1. c-silicon, interstitial Cl atom, charge 0, spin 1/2, about C2 symmetry, nucleus: Si with 4 Si at 2.34 to 2.36 Å, 5.43 Å from the atom with the most spin, mean of 2 alike: HSE (remark: the cell is far too small for this state; sensitive to the k-mesh; the isotropic part lacks core polarization) weakest principal silicon-29 hyperfine coupling -19.0 MHz, ²⁹Si A-tensor principal component of second-largest magnitude -19.3 MHz, largest-magnitude principal value of the ²⁹Si hyperfine tensor -21.6 MHz
2. zircon-type ZrSiO4, Ag-for-Si substitution: G₀W₀@r2SCAN + r2SCAN relaxation energies (remark: less sure for a partly filled d or f shell; the host's gap may be too narrow; not converged with the cell's size; not checked against measurements) (0/2+) thermodynamic transition level above the valence band edge 1.43 eV, (1-/0) thermodynamic transition level above the valence band edge 2.01 eV, (2-/1-) thermodynamic transition level above the valence band edge 3.16 eV, (3-/2-) thermodynamic transition level above the valence band edge 4.33 eV
3. fluorinated wurtzite ZnO(10-10), with 11.9 F per nm², surface Zn atom (bonded to O and 2 F, and to Cl of the adsorbate; 0.2 Å below the adsorbate-free surface's top heavy atom) beside intact adsorbed SiMe3Cl, coverage 0.75 per nm²: PBEsol ΔSCF on r2SCAN+rVV10 geometries (remark: its lab check passed, but had no case like this; the surface is metastable, as it has a lower form; its calibration, in a metal, may not carry over; at best metastable, as a reacted form is lower; a bond of the surface opens) E_B(Zn 2p3/2) (adsorbate-free surface E_vac = 0, calibrated to one experimental line) 1028.45 eV
4. amorphous indium gallium zinc oxide with an atomic ratio of In:Ga:Zn = 2:3:1, Ga atom (neighbours O at 1.87, 1.96, 1.97, 1.98 and 2.05 Å; nearest metal In at 3.04 Å; 3.98 Å from the defect) at an O vacancy (charge +2; the missing O was bonded to 4 In; nearest metals In at 2.0 Å, In at 2.3 Å, In at 2.3 Å, In at 2.4 Å and Ga at 3.8 Å): HSE06 on r2SCAN geometries (remark: such values missed their lab check; a learned potential made the glass; includes a lasting rearrangement of the glass) gallium-71 quadrupolar coupling C_Q 14.4 MHz, asymmetry η_Q of the quadrupole coupling tensor 0.33
5. a-In2O3 with interstitial O: HISS (remark: a learned potential made the glass; not checked against measurements, and a related check on crystals missed) site-to-site variation (standard deviation) of the 0/-2 defect level 0.27 eV, standard deviation of ε(0/-2) − E_VBM across sites 0.31 eV
6. amorphous In-Ga oxide (In:Ga = 2:1), In atom (bonded to 5 O; 2.74 Å from the defect) at interstitial H (charge -1; as a hydroxyl; nearest metals In at 2.1 Å, In at 2.4 Å, In at 2.4 Å, In at 2.7 Å and In at 2.8 Å): HSE06 on r2SCAN geometries (remark: such values missed their lab check, which had only other elements; a learned potential made the glass; the structure isn't a minimum in HSE06; it may ionize in a larger cell; metals trap two of the electrons, and in HSE06 such forms are almost never as stable as charge +1) ¹¹⁵In quadrupolar coupling constant C_Q 94 MHz
7. AlN in the flat-layer P6_3/mmc-type hexagonal structure (planarity imposed), with Ca on 16.7% and Hf on 16.7% of cation sites, pinned to the wurtzite polymorph's (0001) surface mesh, biaxial in-plane strain of 0%, cation disorder from a single Al32Ca8Hf8N48 SQS: r2SCAN+rVV10 effective coordination number of Al 3.4, mean Al bond length 1.855 Å, effective coordination number of Ca 4.5, mean Ca bond length 2.208 Å, effective coordination number of Hf 4.2, mean Hf bond length 2.044 Å
8. (0001) face of β-Si3N4 bearing 6.0 NH2 and 6.0 NH per 100 Å², reaction N-H* + SiMe4 → N-SiMe3* + CH4 (first ligand exchange), slab area 1.50 nm² per cell: r2SCAN+rVV10 energy of the slab's highest occupied state with respect to vacuum after reaction and desorption of any gaseous byproduct -4.43 eV, slab ε_LUMO referenced to the vacuum level (after the step, any evolved gas removed) -0.64 eV, change in outward dipole moment per cell from the pre-reaction to the post-reaction surface (any gaseous product removed) -0.15 e Å
9. hydroxylated α-Al2O3(0001) surface with 15.3 bridging OH groups per nm², Al atom (bonded to 4 Cl) of intact adsorbed Al2Cl6, surface coverage 0.73 nm⁻²: r2SCAN ΔSCF on r2SCAN+rVV10 geometries (remark: its lab check passed, but had no case like this; partly dissociated, with a bond stretched by over 18%; its calibration, in a metal, may not carry over) E_B(Al 2p3/2) (adsorbate-free surface E_vac = 0, calibrated to one experimental line) 78.75 eV
10. gas-phase ligand exchange PtH2(MeCp)(CH3) + AlH3 → PtH3(MeCp) + AlH2(CH3): r2SCAN-D4//ωB97X-D3(BJ) (remark: not checked against measurements; part of the path wasn't followed, so the barrier may be higher) TS enthalpy at 298 K relative to separated reactants (singlet pathway, step 1 of 2) 9.2 kJ/mol
11. A-type lanthanum oxide, Al-Sr pair (Al_{La}–Sr_{La}), charge 0, spin 1/2, about C1 symmetry, nucleus: La with 7 O at 2.35 to 2.76 Å, 2.75 Å from the atom with the most spin: PBEsol on HSE06 geometries (remark: a lower, rearranged state exists) integrated spin magnetization in the atom's Voronoi volume -0.006 electrons
12. alpha-quartz SiO2 (P3221), C on Si's site next to Ge on Si's site, in its lowest form at each charge: HSE (remark: not checked against measurements) Ω_rel for q = +1 with E_F at the valence-band maximum -16.2 Å³, relaxation volume of the defect with charge +1, electron chemical potential at the CBM 0.6 Å³